At the r2SCAN+rVV10 level, P63/mmc WS2(0001) on P63mc BeO(0001)A shows a work of separation of 0.394 J/m², a shortest distance across of 2.99 Å and an interface dipole of -0.0556 eV.